Relaxed structures from a DFT study of Bi on Mg's site in Mg3CdTe4 (P-43m)

They can include metastable forms and reference structures, such as a clean host or a free molecule. Learned potentials proposed many of the starting structures, and made any amorphous part.

A periodic cell (BiCd12Mg35Te48, charge +1), relaxed in r2SCAN+rVV10:
96
Lattice="6.4584 12.9167 6.4584 6.4584 6.4584 -12.9167 -6.4584 12.9167 -6.4584" pbc="T T T"
Te 1.634 17.746 -14.559
Mg 3.235 16.159 -12.914
Mg 3.29 22.571 -12.861
Cd 0.053 19.306 -12.833
Te 4.718 11.424 -11.418
Te 1.624 14.572 -11.298
Te -1.652 17.719 -11.258
Te 4.825 17.748 -11.283
Te 1.64 21.017 -11.266
Te 4.841 24.219 -11.27
Bi 6.458 9.685 -9.69
Mg 3.175 12.98 -9.653
Mg 0.011 16.15 -9.681
Mg 6.462 16.168 -9.687
Mg 3.24 19.372 -9.673
Mg 0.007 22.613 -9.668
Mg 6.457 22.597 -9.691
Mg 3.234 25.836 -9.673
Mg 6.461 29.055 -9.69
Te 1.638 11.28 -8.105
Te -1.619 14.538 -8.115
Te 4.822 14.572 -8.098
Te 1.636 17.742 -8.092
Te 8.097 17.747 -8.089
Te 4.826 21.015 -8.093
Te 1.639 24.207 -8.088
Te 8.075 24.214 -8.111
Te 4.821 27.483 -8.094
Te 4.701 7.965 -7.954
Te 8.2 11.418 -7.968
Cd 0.017 12.93 -6.462
Mg -3.158 16.19 -6.519
Mg 9.687 16.155 -6.462
Cd 0.014 19.391 -6.466
Cd 6.453 19.376 -6.463
Mg 3.231 22.605 -6.462
Mg 9.629 22.572 -6.518
Cd 6.447 25.841 -6.464
Mg 3.167 9.733 -6.395
Cd 6.404 13.005 -6.379
Mg 3.228 16.163 -6.449
Te -4.703 14.425 -4.966
Te -1.608 11.269 -4.852
Te 1.621 8.081 -4.806
Te 4.827 11.283 -4.812
Te 1.643 14.556 -4.825
Te 8.11 14.581 -4.796
Te -1.621 17.745 -4.826
Te 4.829 17.748 -4.823
Te 11.286 17.743 -4.818
Te 1.645 21.008 -4.828
Te 8.093 21.014 -4.823
Te 4.83 24.197 -4.834
Mg 9.62 19.316 -3.26
Mg -3.163 19.434 -3.268
Mg 0.006 22.601 -3.255
Mg 3.236 6.466 -3.222
Mg 0.009 9.701 -3.229
Mg -3.16 12.863 -3.202
Mg 3.225 12.924 -3.219
Mg 6.437 16.149 -3.218
Mg 0.015 16.151 -3.23
Mg 3.23 19.374 -3.231
Mg 6.45 22.605 -3.237
Mg 3.235 25.828 -3.249
Te -1.654 8.12 -1.662
Te 1.654 24.175 -1.665
Te 1.632 4.817 -1.645
Te 4.823 8.1 -1.634
Te 1.635 11.286 -1.633
Te -1.629 14.559 -1.641
Te 4.816 14.551 -1.633
Te 1.637 17.742 -1.637
Te 8.07 17.725 -1.615
Te -1.614 21.033 -1.625
Te 4.828 21.011 -1.645
Cd 0.065 6.552 -0.083
Mg 3.241 9.705 -0.004
Cd 0.01 12.92 0.005
Cd 6.456 12.922 -0.003
Mg 3.224 16.145 -0.002
Mg 9.679 16.135 0.004
Cd 0.019 19.382 -0.002
Cd 6.441 19.379 0.003
Mg 3.237 22.594 -0.01
Te 1.644 8.112 1.641
Te 4.828 11.287 1.633
Te 8.091 14.547 1.638
Te 1.636 14.555 1.636
Te 4.816 17.737 1.632
Te 1.643 21.022 1.634
Mg 3.223 12.909 3.216
Mg 6.454 16.143 3.209
Mg 3.226 19.373 3.214
Te 4.818 14.555 4.81
Cd 6.409 12.842 6.371

A periodic cell (BiCd12Mg35Te48, charge -1), relaxed in r2SCAN+rVV10:
96
Lattice="6.4584 12.9167 6.4584 6.4584 6.4584 -12.9167 -6.4584 12.9167 -6.4584" pbc="T T T"
Mg 3.226 25.754 -16.065
Te 1.666 17.698 -14.556
Mg 3.228 22.675 -12.97
Mg 3.259 16.108 -12.91
Mg 3.38 9.489 -12.756
Cd 0.127 19.292 -12.806
Te 4.625 11.617 -11.53
Te 1.629 14.553 -11.285
Te -1.627 17.686 -11.26
Te 4.864 17.707 -11.294
Te 1.717 21.02 -11.265
Te 4.862 24.172 -11.274
Bi 5.723 9.084 -10.261
Mg 3.39 6.6 -9.859
Mg 0.001 16.11 -9.681
Mg 6.489 16.106 -9.696
Mg 3.261 19.332 -9.699
Mg 0.036 22.592 -9.703
Mg 6.497 22.583 -9.684
Mg 9.704 25.748 -9.664
Mg 3.28 25.82 -9.693
Mg 6.483 29.017 -9.698
Mg 3.226 12.997 -9.621
Te 8.069 11.184 -8.172
Te 1.679 11.235 -8.116
Te -1.616 14.503 -8.112
Te 1.662 17.698 -8.106
Te 8.121 17.705 -8.101
Te 4.834 20.98 -8.12
Te 8.192 24.048 -8.065
Te 1.673 24.185 -8.101
Te 4.884 27.421 -8.082
Te 4.898 14.537 -8.046
Te 4.609 7.833 -7.722
Cd 6.634 12.847 -6.512
Cd 0.031 12.87 -6.492
Mg -3.18 16.139 -6.487
Mg 3.247 16.1 -6.459
Mg 9.716 16.097 -6.468
Cd 0.017 19.334 -6.482
Cd 6.415 19.297 -6.496
Mg 3.263 22.58 -6.474
Cd 6.573 25.753 -6.507
Mg 3.258 29.071 -6.526
Mg 3.219 9.739 -6.335
Te -4.664 14.326 -5.028
Te -1.608 11.243 -4.857
Te 11.339 17.674 -4.87
Te 1.676 20.956 -4.866
Te 4.865 24.186 -4.861
Te 1.618 8.067 -4.794
Te 4.901 11.322 -4.813
Te 1.644 14.51 -4.832
Te 8.132 14.537 -4.807
Te -1.615 17.727 -4.83
Te 4.819 17.685 -4.816
Te 7.976 20.956 -4.847
Mg 0.026 22.54 -3.295
Mg 3.255 25.807 -3.28
Mg 3.253 6.439 -3.246
Mg 0.004 9.685 -3.236
Mg -3.172 12.862 -3.219
Mg 3.27 12.909 -3.23
Mg 0.008 16.111 -3.248
Mg 6.499 16.134 -3.222
Mg 3.245 19.338 -3.23
Mg 6.437 22.58 -3.227
Te 8.192 17.75 -1.756
Te 1.656 4.801 -1.653
Te -1.632 8.096 -1.675
Te 4.857 8.072 -1.66
Te -1.596 20.996 -1.66
Te 1.711 24.08 -1.742
Te 1.662 11.267 -1.648
Te -1.62 14.536 -1.635
Te 4.848 14.549 -1.635
Te 1.64 17.709 -1.642
Te 4.847 20.953 -1.629
Cd 0.128 6.562 -0.063
Cd 6.562 19.313 -0.066
Cd 0.036 25.693 -0.128
Mg 3.275 9.677 -0.026
Cd 0.02 12.905 -0.016
Cd 6.504 12.918 -0.017
Mg 3.252 16.134 -0.001
Cd 0.007 19.357 -0.006
Mg 3.247 22.54 -0.003
Te 4.868 11.265 1.599
Te 1.66 14.526 1.622
Te 8.137 14.56 1.602
Te 4.872 17.732 1.597
Te 1.669 20.952 1.648
Te 1.732 8.098 1.655
Mg 3.247 12.874 3.198
Mg 6.474 16.123 3.202
Te 4.868 14.484 4.765

A periodic cell (BiCd12Mg35Te48, charge -2, atomic moments summing to 0.6 μB), relaxed in r2SCAN+rVV10:
96
Lattice="6.4584 12.9167 6.4584 6.4584 6.4584 -12.9167 -6.4584 12.9167 -6.4584" pbc="T T T"
Te 1.549 20.99 -17.694
Mg 3.161 19.38 -16.197
Mg 3.225 12.929 -16.135
Mg 0.011 16.156 -16.12
Mg 3.191 25.777 -16.089
Te 1.642 17.737 -14.522
Te 2.431 24.748 -13.688
Cd -0.078 19.406 -12.983
Cd 0.011 12.933 -12.913
Cd 6.42 12.946 -12.935
Mg -3.205 16.142 -12.888
Mg 3.227 16.148 -12.89
Cd 6.456 19.347 -12.914
Cd 6.363 25.859 -12.898
Mg 3.452 22.476 -12.69
Te 4.632 11.382 -11.469
Te 8.095 14.544 -11.271
Te 1.609 14.581 -11.26
Te -1.631 17.752 -11.255
Te 8.115 20.955 -11.254
Te 8.092 27.47 -11.275
Te 4.841 17.721 -11.245
Te 1.635 20.939 -11.25
Te 4.994 24.181 -11.06
Mg 3.175 25.901 -9.757
Mg 0.059 9.692 -9.664
Mg -3.185 12.924 -9.68
Mg 3.261 12.963 -9.682
Mg -0.005 16.169 -9.656
Mg 0.052 22.593 -9.682
Mg 3.303 6.437 -9.61
Mg 6.486 16.137 -9.644
Mg 3.228 19.338 -9.641
Mg 6.572 22.538 -9.561
Bi 6.886 10.894 -9.365
Te 4.885 8.138 -8.177
Te 1.704 11.274 -8.065
Te -1.629 14.567 -8.071
Te 4.749 14.68 -8.062
Te 1.67 24.205 -8.086
Te 4.819 27.464 -8.087
Te 8.12 17.709 -8.038
Te 1.605 17.756 -8.031
Te 4.847 20.962 -8.045
Te 8.145 24.203 -8.039
Cd 5.956 12.284 -7.067
Mg 3.283 9.564 -6.471
Cd 0.03 12.91 -6.475
Mg 9.683 22.491 -6.485
Mg 3.257 22.604 -6.452
Cd -0.006 6.458 -6.414
Mg -3.218 9.69 -6.434
Cd -6.398 12.864 -6.409
Mg 9.641 16.031 -6.353
Mg -3.302 16.054 -6.373
Mg 3.201 16.194 -6.369
Cd 6.473 19.321 -6.395
Cd -0.055 19.381 -6.41
Te 1.627 8.074 -4.781
Te 4.775 11.209 -4.76
Te -1.618 11.301 -4.829
Te 7.932 14.523 -4.817
Te 1.614 14.554 -4.78
Te -1.67 17.711 -4.798
Te 11.273 17.696 -4.818
Te 1.652 21.006 -4.824
Te 8.116 20.959 -4.777
Te 4.862 24.185 -4.811
Te 4.816 17.75 -4.732
Mg 0.002 3.214 -3.193
Mg 3.216 6.427 -3.193
Mg 0.011 9.723 -3.238
Mg 3.252 12.937 -3.219
Mg -0.026 16.159 -3.182
Mg 6.522 16.154 -3.175
Mg 3.214 19.393 -3.175
Mg 0.059 22.644 -3.236
Te -1.643 8.148 -1.666
Te -1.585 21.109 -1.673
Te 1.695 24.197 -1.65
Te 1.631 4.802 -1.589
Te 4.824 8.095 -1.635
Te 1.659 11.286 -1.629
Te -1.636 14.497 -1.641
Te 4.815 14.575 -1.601
Te 1.604 17.757 -1.585
Te 8.107 17.758 -1.563
Te 4.844 21.026 -1.613
Mg 3.224 9.671 0.01
Cd 6.473 12.922 -0.014
Mg 3.203 16.143 0.033
Te 4.847 11.268 1.612
Te 8.103 14.544 1.654
Te 4.813 17.725 1.667
Mg 3.249 12.849 3.249
Te 4.856 14.472 4.818

A periodic cell (BiCd12Mg35Te48, atomic moments summing to 0.6 μB), relaxed in r2SCAN+rVV10:
96
Lattice="6.4584 12.9167 6.4584 6.4584 6.4584 -12.9167 -6.4584 12.9167 -6.4584" pbc="T T T"
Mg 0.007 16.153 -16.144
Te 4.813 27.471 -14.555
Te 1.642 17.752 -14.541
Te 4.832 21.035 -14.526
Mg 3.182 22.664 -12.961
Cd 0.017 12.929 -12.925
Mg -3.222 16.142 -12.909
Mg 3.246 16.16 -12.9
Cd 6.47 19.396 -12.9
Cd 6.451 25.847 -12.915
Cd 0.085 19.309 -12.78
Te 4.641 11.582 -11.501
Te 1.626 14.586 -11.286
Te 4.841 17.75 -11.27
Te 4.811 24.204 -11.3
Te -1.64 17.703 -11.229
Te 1.682 21.033 -11.247
Bi 5.976 9.227 -10.144
Mg 0.025 9.697 -9.677
Mg -3.207 12.91 -9.691
Mg 0.029 16.152 -9.664
Mg 6.472 16.16 -9.669
Mg 3.26 19.381 -9.66
Mg 0.018 22.621 -9.674
Mg 6.435 22.608 -9.715
Mg 3.242 25.842 -9.691
Mg 9.644 12.873 -9.625
Mg 3.196 13.014 -9.624
Te 8.016 11.212 -8.166
Te 1.661 11.294 -8.08
Te -1.602 14.547 -8.112
Te 4.851 14.577 -8.054
Te 1.654 17.75 -8.078
Te 8.113 17.754 -8.076
Te 4.846 21.02 -8.074
Te 1.657 24.214 -8.079
Te 8.059 24.203 -8.138
Te 4.831 27.481 -8.093
Te 4.625 7.885 -7.785
Cd 0.013 6.455 -6.451
Mg -3.21 9.682 -6.455
Cd 6.535 12.881 -6.497
Mg -3.126 16.218 -6.51
Cd 0.02 19.391 -6.451
Mg 9.658 22.619 -6.498
Cd 0.019 12.939 -6.447
Mg 9.705 16.149 -6.441
Mg 3.247 16.164 -6.432
Cd 6.483 19.391 -6.438
Mg 3.252 22.618 -6.448
Mg 3.186 9.758 -6.341
Te -4.56 14.367 -5.032
Te 1.614 8.092 -4.78
Te -1.595 11.272 -4.84
Te 4.858 11.327 -4.794
Te 1.646 14.566 -4.806
Te 8.106 14.555 -4.821
Te -1.615 17.777 -4.801
Te 4.844 17.759 -4.807
Te 11.309 17.763 -4.819
Te 1.667 21.007 -4.827
Te 8.131 21.026 -4.801
Te 4.859 24.206 -4.822
Mg -0.005 22.567 -3.253
Mg 0.01 3.235 -3.225
Mg -3.232 6.464 -3.231
Mg 3.251 6.477 -3.222
Mg 0.014 9.721 -3.219
Mg -3.141 12.874 -3.177
Mg 3.24 12.934 -3.208
Mg 6.453 16.123 -3.233
Mg 0.006 16.159 -3.217
Mg 9.663 19.334 -3.208
Mg 3.247 19.382 -3.211
Te -1.649 8.142 -1.669
Te 1.665 24.135 -1.694
Te 1.648 4.839 -1.634
Te 4.84 8.107 -1.628
Te 1.646 11.298 -1.616
Te 4.825 14.56 -1.614
Te 8.065 17.698 -1.622
Te 1.643 17.751 -1.623
Te 4.851 21.017 -1.628
Cd 0.096 6.602 -0.078
Cd 0.029 25.764 -0.077
Mg 3.257 9.711 0.009
Cd 6.476 12.93 0.008
Mg 3.237 16.16 0.014
Te 4.844 11.299 1.645
Te 1.652 14.561 1.65
Te 4.832 17.749 1.649
Te 1.641 21.023 1.635
Te 1.679 8.125 1.663
Te 8.11 14.554 1.654
Mg 3.246 12.927 3.241
Te 4.846 14.562 4.839

A periodic cell (BiCd12Mg35Te48, charge +2, atomic moments summing to 0.6 μB), relaxed in r2SCAN+rVV10:
96
Lattice="6.4584 12.9167 6.4584 6.4584 6.4584 -12.9167 -6.4584 12.9167 -6.4584" pbc="T T T"
Te 1.64 17.728 -14.558
Mg 3.254 16.159 -12.901
Cd 0.106 19.29 -12.818
Mg 3.317 22.533 -12.842
Te 4.768 11.412 -11.419
Te 1.637 14.556 -11.303
Te -1.642 17.726 -11.274
Te 4.834 17.755 -11.284
Te 1.646 21.018 -11.258
Te 4.846 24.224 -11.278
Bi 6.466 9.696 -9.691
Mg 0.025 16.148 -9.676
Mg 6.47 16.187 -9.683
Mg 3.251 19.37 -9.665
Mg 0.017 22.611 -9.65
Mg 6.468 22.593 -9.686
Mg 3.237 25.827 -9.665
Mg 6.469 29.035 -9.688
Mg 3.176 12.986 -9.628
Te 1.643 11.272 -8.113
Te -1.619 14.527 -8.106
Te 4.834 14.575 -8.104
Te 1.644 17.741 -8.09
Te 8.108 17.753 -8.085
Te 4.832 21.019 -8.093
Te 1.648 24.203 -8.083
Te 8.096 24.222 -8.095
Te 4.827 27.475 -8.097
Te 4.746 7.982 -7.982
Te 8.184 11.399 -7.976
Cd 0.038 12.932 -6.454
Mg -3.134 16.21 -6.522
Mg 9.69 16.157 -6.467
Cd 0.028 19.393 -6.464
Cd 6.452 19.376 -6.469
Mg 9.626 22.537 -6.526
Mg 3.233 22.6 -6.458
Cd 6.44 25.835 -6.461
Mg 3.229 29.041 -6.459
Mg 3.166 9.764 -6.384
Cd 6.373 13.025 -6.357
Mg 3.237 16.169 -6.445
Te -1.615 11.28 -4.852
Te -4.737 14.438 -4.936
Te 1.64 8.072 -4.821
Te 4.84 11.277 -4.804
Te 1.66 14.553 -4.825
Te 8.124 14.57 -4.802
Te -1.606 17.736 -4.819
Te 4.842 17.749 -4.822
Te 11.298 17.731 -4.812
Te 1.649 21.009 -4.818
Te 8.095 21.017 -4.819
Te 4.833 24.192 -4.834
Mg 9.613 19.303 -3.299
Mg -3.131 19.444 -3.293
Mg 3.24 25.826 -3.259
Mg 3.256 6.47 -3.218
Mg 0.026 9.702 -3.23
Mg -3.141 12.849 -3.158
Mg 3.236 12.93 -3.212
Mg 0.041 16.149 -3.227
Mg 6.447 16.153 -3.221
Mg 3.238 19.372 -3.232
Mg 0.009 22.6 -3.249
Mg 6.443 22.603 -3.236
Te 1.645 4.805 -1.652
Te -1.642 8.11 -1.654
Te 4.832 8.097 -1.628
Te 1.644 11.287 -1.634
Te -1.614 14.562 -1.645
Te 4.833 14.555 -1.633
Te 1.652 17.741 -1.635
Te 8.094 17.738 -1.611
Te -1.609 21.018 -1.61
Te 4.833 21.007 -1.645
Te 1.666 24.184 -1.649
Cd 0.136 6.577 -0.105
Mg 3.26 9.716 -0.005
Cd 0.026 12.92 0.011
Cd 6.463 12.921 -0.007
Mg 3.236 16.143 -0.003
Cd 0.046 19.376 0.001
Cd 6.437 19.375 0
Mg 3.245 22.582 -0.007
Te 4.843 11.29 1.638
Te 8.101 14.543 1.632
Te 1.645 14.56 1.637
Te 4.827 17.733 1.632
Te 1.657 21.016 1.641
Te 1.657 8.122 1.652
Mg 3.227 12.909 3.209
Mg 6.464 16.139 3.193
Mg 3.244 19.366 3.21
Te 4.829 14.56 4.802
Cd 6.371 12.821 6.35

A periodic cell (BiCd6Mg17Te24, charge -1), relaxed in r2SCAN+rVV10:
48
Lattice="6.4584 -6.4584 6.4584 6.4584 -6.4584 -6.4584 6.4584 12.9167 0" pbc="T T T"
Te 8.286 -5.004 -5.031
Te 11.218 -1.615 -4.851
Te 8.164 1.786 -4.816
Te 11.174 4.891 -4.834
Bi 6.853 -2.642 -3.777
Mg 12.844 3.309 -3.284
Mg 12.782 -3.232 -3.2
Mg 9.701 0.096 -3.231
Mg 9.765 -6.393 -3.094
Mg 9.654 6.531 -3.141
Te 14.492 -1.593 -1.699
Te 4.871 1.558 -1.71
Te 14.436 4.893 -1.702
Te 4.781 -4.766 -1.645
Te 11.305 1.709 -1.618
Te 17.679 1.68 -1.643
Te 8.049 4.838 -1.624
Te 11.472 -4.941 -1.528
Te 8.343 -1.461 -1.388
Mg 16.127 -3.152 -0.094
Mg 3.284 3.218 -0.132
Mg 15.946 3.214 -0.076
Mg 9.797 -3.404 -0.003
Cd 12.874 -0.011 -0.012
Cd 19.269 -0.009 -0.034
Mg 9.653 3.254 -0.001
Cd 6.429 6.464 0.012
Cd 12.786 6.512 -0.039
Mg 9.651 9.646 -0.024
Cd 6.418 -0.003 0.075
Cd 13.637 -7.087 0.613
Te 10.856 -7.805 1.304
Te 7.995 -4.795 1.62
Te 4.728 -1.619 1.632
Te 11.266 -1.647 1.624
Te 14.484 1.608 1.639
Te 8.038 1.709 1.641
Te 11.233 4.841 1.648
Te 8.019 8.127 1.642
Mg 9.682 0.056 3.144
Mg 6.38 -3.198 3.178
Mg 12.897 -3.208 3.222
Mg 12.876 3.237 3.203
Mg 9.641 6.501 3.205
Mg 9.536 -6.434 3.252
Te 8.159 -1.674 4.663
Te 11.258 1.639 4.809
Te 14.47 4.804 4.84

A periodic cell (BiCd12Mg35Te48, charge -1), relaxed in r2SCAN+rVV10:
96
Lattice="6.4584 12.9167 6.4584 6.4584 6.4584 -12.9167 -6.4584 12.9167 -6.4584" pbc="T T T"
Mg 0.049 16.145 -16.142
Te 1.676 17.695 -14.512
Mg 3.359 16.03 -13.005
Cd -0.042 19.383 -12.989
Cd 0.055 12.912 -12.925
Mg -3.203 16.144 -12.911
Mg 3.291 22.552 -12.883
Te 4.456 11.518 -11.537
Te 1.649 14.596 -11.313
Te -1.601 17.74 -11.299
Te 4.843 17.708 -11.305
Te 1.654 20.964 -11.309
Te 4.865 24.195 -11.284
Bi 6.927 10.224 -10.257
Mg 0.029 9.678 -9.686
Mg -3.168 12.915 -9.7
Mg 6.475 16.146 -9.692
Mg 0.038 16.168 -9.729
Mg 3.256 19.346 -9.723
Mg 0.062 22.592 -9.72
Mg 6.472 22.578 -9.706
Mg 3.273 25.835 -9.688
Mg 3.268 6.462 -9.593
Mg 3.128 12.94 -9.64
Te 8.083 24.19 -8.155
Te 4.874 8.107 -8.135
Te -1.513 14.514 -8.144
Te 4.846 14.529 -8.112
Te 1.676 17.726 -8.108
Te 8.117 17.724 -8.084
Te 4.85 20.97 -8.113
Te 1.677 24.191 -8.106
Te 4.852 27.471 -8.093
Te 1.646 11.238 -8.049
Te 8.329 11.511 -7.896
Mg -3.132 16.134 -6.569
Mg 3.285 9.587 -6.495
Mg -3.2 9.668 -6.453
Mg 3.247 16.113 -6.476
Mg 9.726 16.139 -6.454
Cd 0.052 19.354 -6.467
Mg 9.581 22.528 -6.495
Mg 3.279 22.588 -6.484
Cd 0.023 6.452 -6.415
Cd 0.023 12.872 -6.429
Cd 6.429 12.959 -6.379
Cd 6.464 19.338 -6.446
Te -4.566 14.314 -5.059
Te 1.645 8.112 -4.813
Te -1.582 11.219 -4.806
Te 4.833 11.243 -4.827
Te 1.658 14.538 -4.823
Te 8.122 14.578 -4.789
Te -1.599 17.73 -4.846
Te 4.819 17.703 -4.824
Te 11.288 17.728 -4.793
Te 8.084 20.938 -4.792
Te 1.692 20.991 -4.844
Te 4.862 24.182 -4.845
Mg 3.285 6.493 -3.287
Mg 0.07 22.605 -3.264
Mg -0.036 9.594 -3.153
Mg -3.17 12.817 -3.188
Mg 3.25 12.893 -3.244
Mg 0.02 16.131 -3.233
Mg 6.467 16.15 -3.207
Mg 3.259 19.358 -3.219
Mg -3.104 19.46 -3.238
Mg -3.099 6.521 -3.105
Te 1.745 4.768 -1.78
Te 4.891 8.085 -1.654
Te 1.654 11.271 -1.666
Te 1.696 24.176 -1.67
Te -1.602 14.525 -1.641
Te 4.832 14.535 -1.64
Te 1.652 17.724 -1.632
Te 8.086 17.72 -1.605
Te 4.851 20.99 -1.632
Te -1.514 21.056 -1.6
Te -1.394 7.93 -1.475
Mg 3.312 9.727 -0.066
Cd 0.037 12.883 -0.001
Cd 6.509 12.928 -0.018
Mg 3.251 16.138 0.008
Cd 0.079 19.386 0.042
Cd -0.027 25.743 -0.049
Cd 0.733 5.839 0.614
Te 4.884 11.289 1.617
Te 1.665 14.527 1.632
Te 8.127 14.54 1.638
Te 1.779 8.224 1.67
Te 4.814 17.741 1.651
Te 1.715 20.996 1.686
Mg 3.257 12.883 3.222
Mg 6.449 16.126 3.208
Te 4.825 14.533 4.823

A periodic cell (BiCd12Mg35Te48, charge -1), relaxed in r2SCAN+rVV10:
96
Lattice="6.4584 12.9167 6.4584 6.4584 6.4584 -12.9167 -6.4584 12.9167 -6.4584" pbc="T T T"
Mg 3.227 19.293 -16.091
Te 4.773 21.047 -14.567
Te 1.552 17.753 -14.514
Cd -0.171 19.446 -12.976
Cd 6.337 25.891 -13.001
Cd -0.009 12.937 -12.907
Mg 3.181 16.167 -12.923
Cd 6.408 19.416 -12.926
Mg 3.25 22.547 -12.768
Te 4.675 11.485 -11.445
Te 1.62 14.572 -11.271
Te -1.663 17.745 -11.269
Te 4.797 17.752 -11.293
Te 1.566 20.956 -11.262
Te 8.074 21.016 -11.278
Te 8.022 27.467 -11.327
Te 4.864 24.217 -11.231
Bi 7.195 10.322 -10.162
Mg 9.44 12.668 -9.913
Mg 0.003 9.698 -9.677
Mg -3.237 12.925 -9.66
Mg -0.019 16.161 -9.696
Mg 6.438 16.17 -9.698
Mg 3.21 19.376 -9.689
Mg 9.66 19.366 -9.695
Mg 6.47 22.611 -9.654
Mg 3.219 25.845 -9.685
Mg 9.627 25.849 -9.718
Mg 6.434 29.075 -9.699
Mg 3.24 6.474 -9.605
Mg 3.177 12.94 -9.635
Te 4.821 8.167 -8.178
Te 1.605 11.29 -8.055
Te -1.668 14.613 -8.109
Te 4.805 14.582 -8.08
Te 1.637 17.738 -8.104
Te 8.074 17.739 -8.087
Te 4.813 21.009 -8.09
Te 11.257 21.004 -8.101
Te 1.62 24.21 -8.099
Te 8.087 24.209 -8.075
Te 4.807 27.482 -8.083
Te 8.322 11.582 -7.63
Mg 3.228 9.601 -6.503
Cd -0.058 12.964 -6.483
Mg 9.686 16.073 -6.522
Cd 12.822 19.27 -6.501
Cd 0.043 19.43 -6.501
Mg 3.24 22.636 -6.465
Mg 3.206 3.231 -6.437
Cd -0.018 6.482 -6.433
Mg -3.265 16.236 -6.406
Mg 3.204 16.162 -6.443
Cd 6.454 19.381 -6.444
Mg 9.659 22.576 -6.449
Cd 6.321 13.018 -6.281
Te -4.625 14.273 -5.058
Te -1.645 11.28 -4.855
Te -1.527 17.753 -4.877
Te 1.615 8.099 -4.794
Te 4.737 11.252 -4.79
Te 1.614 14.554 -4.825
Te 8.08 14.624 -4.751
Te 11.201 17.699 -4.827
Te 4.8 17.756 -4.815
Te 1.654 21.038 -4.839
Te 8.081 20.993 -4.798
Te 4.822 24.215 -4.812
Mg -0.013 9.722 -3.26
Mg 3.206 6.453 -3.225
Mg 6.443 9.698 -3.238
Mg 3.19 12.927 -3.217
Mg 0.009 16.163 -3.224
Mg 6.427 16.193 -3.185
Mg 3.206 19.387 -3.223
Mg -0.046 22.564 -3.248
Te -1.757 20.941 -1.808
Te -1.72 8.178 -1.726
Te 1.605 24.154 -1.68
Te 1.591 4.851 -1.639
Te 4.801 8.11 -1.641
Te 1.59 11.314 -1.629
Te 4.792 14.562 -1.628
Te 8.061 17.747 -1.591
Te 1.61 17.767 -1.616
Te 4.808 21.018 -1.634
Cd -0.04 6.58 -0.099
Mg 3.213 9.728 -0.021
Cd 6.447 12.931 -0.003
Mg 3.204 16.165 0.009
Mg 3.193 22.602 -0.004
Te 1.588 8.162 1.578
Te 4.811 11.297 1.624
Te 4.795 17.748 1.646
Te 8.075 14.545 1.652
Mg 6.44 16.153 3.235

A periodic cell (BiCd6Mg17Te24, charge -1), relaxed in r2SCAN+rVV10 with forces of up to 0.11 eV/Å left:
48
Lattice="6.4584 -6.4584 6.4584 6.4584 -6.4584 -6.4584 6.4584 12.9167 0" pbc="T T T"
Te 11.286 4.851 -4.915
Te 8.068 -4.738 -4.821
Mg 9.677 -6.386 -3.377
Mg 9.742 0.04 -3.294
Mg 12.895 3.268 -3.308
Mg 9.692 6.423 -3.298
Bi 5.772 -2.572 -2.723
Te 8.1 -8.068 -1.774
Te 11.289 -4.76 -1.746
Te 14.59 -1.594 -1.697
Te 4.875 1.703 -1.653
Te 11.32 1.672 -1.677
Te 8.106 4.811 -1.678
Te 8.335 -1.448 -1.439
Te 11.15 7.818 -1.417
Cd 13.034 -6.389 -0.236
Mg 16.121 3.17 -0.215
Mg 16.168 -3.214 -0.07
Mg 3.292 -3.139 -0.093
Cd 12.963 0.028 -0.06
Cd 0.111 0.084 0.014
Cd 6.44 0.051 -0.001
Mg 3.212 3.182 0.003
Mg 9.697 3.226 -0.036
Cd 6.527 6.497 -0.031
Cd 6.662 -6.503 0.069
Mg 9.739 -3.32 0.058
Te 11.089 -7.858 1.157
Te 14.569 -4.819 1.563
Te 4.873 -1.631 1.633
Te 11.353 -1.616 1.582
Te 8.109 1.7 1.648
Te 14.597 1.66 1.581
Te 11.315 4.798 1.579
Te 4.838 4.87 1.553
Te 8.116 8.159 1.597
Te 8.228 -4.908 1.756
Mg 9.722 0.008 3.141
Mg 9.718 6.474 3.122
Mg 6.509 -3.26 3.17
Mg 12.948 -3.221 3.181
Mg 12.902 3.198 3.179
Mg 6.459 3.316 3.177
Mg 9.944 -6.721 3.408
Te 8.18 -1.659 4.721
Te 11.331 8.039 4.732
Te 11.293 1.609 4.782
Te 14.464 4.785 4.799

A periodic cell (BiCd6Mg17Te24, charge -2, atomic moments summing to 0.6 μB), relaxed in r2SCAN+rVV10:
48
Lattice="6.4584 -6.4584 6.4584 6.4584 -6.4584 -6.4584 6.4584 12.9167 0" pbc="T T T"
Cd 6.585 -6.372 -6.357
Te 11.279 -1.571 -4.857
Te 8.117 1.703 -4.825
Te 11.305 4.872 -4.825
Te 8.02 -4.703 -4.671
Mg 9.627 -6.431 -3.266
Mg 9.799 6.662 -3.308
Mg 9.611 -0.048 -3.197
Mg 12.889 3.256 -3.209
Bi 4.875 -3.451 -3.121
Te 11.276 -4.732 -1.741
Te 8.02 -1.713 -1.744
Te 14.558 -1.592 -1.677
Te 11.208 1.655 -1.673
Te 8.071 4.839 -1.745
Te 11.319 -11.307 -1.597
Te 14.675 4.67 -1.632
Te 8.072 11.295 -1.604
Te 4.841 1.627 -1.548
Te 11.02 7.352 -0.935
Cd 13.083 -6.269 -0.206
Mg 3.425 -3.192 -0.155
Mg 9.597 -3.204 -0.082
Cd 12.805 -0.03 -0.073
Mg 16.162 -3.153 0.006
Cd 6.602 -0.061 -0.049
Mg 9.683 3.323 -0.034
Cd 6.572 6.459 0.019
Mg 3.192 3.165 0.1
Mg 9.824 -9.81 0.224
Cd 6.814 -6.73 0.238
Te 11.121 -7.623 1.238
Te 11.236 -1.681 1.595
Te 4.844 -1.573 1.623
Te 14.381 1.582 1.597
Te 8.127 1.673 1.619
Te 8.098 8.208 1.63
Te 8.132 -4.77 1.742
Te 11.306 4.714 1.776
Mg 12.851 -3.251 3.241
Mg 6.4 -3.197 3.241
Mg 9.711 0.005 3.195
Mg 6.459 3.294 3.157
Mg 9.707 6.534 3.18
Mg 9.752 -6.479 3.297
Mg 12.911 3.149 3.353
Te 8.155 -1.658 4.794
Te 11.249 1.581 4.904
